DFT results

YLuP₂O₈ (space group I4̄m2, #119) | DFT (PBEsol) | harmonic average of the effective mass of holes over crystal directions 2.823 m0 | G_Hill 67.78 GPa | VRH Young's modulus 177.0 GPa | highest Gamma-point phonon wavenumber of the calculated cell 1042 cm-1 | mixing enthalpy with respect to I41/amd LuPO₄ and I41/amd YPO₄ 1.368 meV per atom | isotropic Poisson ratio (VRH) 0.306
ordered Sc₀.₅In₀.₅N (space group P4/nmm, #129) | DFT (PBEsol) | harmonic average of the effective mass of holes over crystal directions 0.486 m0 | G_Hill 122.1 GPa | VRH Young's modulus 302.8 GPa | C11 373.7 GPa | C12 80.97 GPa
InAl2P2As (space group I-4m2), on the lattice of GaAl2P2As | DFT (LDA) | harmonic average of the effective mass of holes over crystal directions 0.268 m0
antifluorite Rb2Se (space group Fm-3m), -1.2% biaxial strain in the (001) plane | GLLB-SC (remark: doubtful) | harmonic average of the effective mass of holes over crystal directions 3.108 m0
rocksalt potassium bromide | DFT (PBEsol) | harmonic average of the effective mass of holes over crystal directions 1.266 m0 | G_Hill 8.17 GPa | VRH Young's modulus 20.86 GPa | C11 37.03 GPa | C12 4.81 GPa [expt.: shear modulus = 7.9 GPa (rock salt, single crystal, 300 K, Hill average of single-crystal constants, ultrasonic pulse), Young's modulus = 27 GPa, C11 = 34.6 GPa (rock-salt, single crystal, 293 K), C12 = 5.8 GPa (NaCl type, single crystal, 298 K, adiabatic)]
rutile magnesium fluoride (space group P4₂/mnm, #136), -1% uniaxial strain along [001] | LAK | harmonic average of the effective mass of holes over crystal directions 2.868 m0 | E_strain 0.741 meV per atom | σ (uniaxial, tension positive) -1.850 GPa
Pb₂MgS₃ (space group P3̄m1, #164) | DFT (PBEsol) | harmonic average of the effective mass of holes over crystal directions 0.224 m0 | G_Hill 32.69 GPa | VRH Young's modulus 84.05 GPa | C11 99.97 GPa | C12 42.32 GPa
zincblende gallium phosphide (space group F4̄3m, #216), +0.5% biaxial strain in the (001) plane | DFT (PBEsol) | harmonic average of the effective mass of holes over crystal directions 0.204 m0 | G_Hill 52.81 GPa | VRH Young's modulus 130.7 GPa | E_strain 0.403 meV per atom | isotropic Poisson ratio (VRH) 0.238 [expt.: unstrained GaP (F-43m): hole mass = 0.6 m_e (single value), Young's modulus = 140 GPa, Poisson's ratio = 0.31 (single crystal); unstrained GaP (zincblende, F-43m): shear modulus = 58 GPa (isotropic polycrystal average)]
sodium oxide (space group Fm3̄m, #225), at 10 GPa | PBE+D3(BJ) (remark: doubtful) | harmonic average of the effective mass of holes over crystal directions 5.832 m0
potassium antimonide (space group P6₃/mmc, #194) | WC (remark: doubtful) | harmonic average of the effective mass of holes over crystal directions 1.472 m0
Mg₂TiSiO₆ (space group R3, #146) | DFT (r2SCAN) (remark: doubtful) | harmonic average of the effective mass of holes over crystal directions 1.647 m0
delafossite CuLaO2 (space group R-3m) | AM05 (remark: doubtful) | harmonic average of the effective mass of holes over crystal directions 1.864 m0